DFT results

Q: What does optB88-vdW give for orthorhombic Al2Rh3Ir3 in Pmmm, orthorhombic?
A: The density of states within about 0.2 eV of the Fermi level is 0.939 states/eV per atom.

Q: What does HSE12s give for cubic SnTi3 in Pm-3m, cubic ((001)-plane biaxial strain: +0.8%) (remark: doubtful: the average over energy may be far from the value at the Fermi level itself, and can even change the other way)?
A: The density of states within about 0.2 eV of the Fermi level is 0.881 states/eV per atom.

Q: What does PBEsol give for Co3GaAl2In in C2/m?
A: The density of states within about 0.2 eV of the Fermi level is 0.539 states/eV per atom, the spin polarisation near the Fermi level is 3.20 % and the largest spin moment on one atom is 0.298 μB.

Q: What does PBEsol give for tetragonal Nb5Te4 in I4/m, tetragonal (sheared by +1.12% between the [001] and [100] axes)?
A: The density of states within about 0.2 eV of the Fermi level is 0.585 states/eV per atom, the energy relative to the unstrained cell is 0.567 meV/atom and the shear stress is 0.767 GPa.

Q: What does r2SCAN give for tetragonal PtZrGe2 in P4/nmm, tetragonal?
A: The density of states within about 0.2 eV of the Fermi level is 0.480 states/eV per atom.

Task: estimate the WC result for tetragonal Ga2HgMnSr in P4/mmm, tetragonal.
Answer: density of states within about 0.2 eV of the Fermi level 0.402 states/eV per atom, spin polarisation near the Fermi level -11.02 % and largest spin moment on one atom 1.408 μB

Task: estimate the r2SCAN+D3(BJ) result for VTaCS2 in P3m1.
Answer: density of states within about 0.2 eV of the Fermi level 0.292 states/eV per atom

Q: What does r2SCAN give for tetragonal CoRhCaP2 in I-4m2, tetragonal (12 GPa)?
A: The density of states within about 0.2 eV of the Fermi level is 0.427 states/eV per atom, the spin polarisation near the Fermi level is 22.37 % and the largest spin moment on one atom is 0.873 μB.